Simulation summary

r2SCAN gives Pb₈Se₃S₃Te₂ (#22) (remark: doubtful: the cell and its end members may not have kept one structure) a Pb₄Se₃Te–Pb₄S₃Te mixing energy (Fmmm endmembers as reference) of 11.99 meV/atom.

PBEsol predicts that a (010) slab of TiTaO₄ (thickness: approx. 11 Å, indexing: ordered cell, substitution: S for outermost O) has a mean NN distance of 1.982 Å, a z_max − z_min of the atomic positions of 11.37 Å and a shortest interatomic distance between a substituted site and the remainder of the film of 2.250 Å.